Calculations on Sr on Sb's site in BiSbTe3 (P2/m) (an ordered alloy) with HSE06 yield a closest strontium–tellurium distance, charge state -1 of 3.25 Å and a strontium displacement from the lattice site in the -1 charge state of 0.03 Å.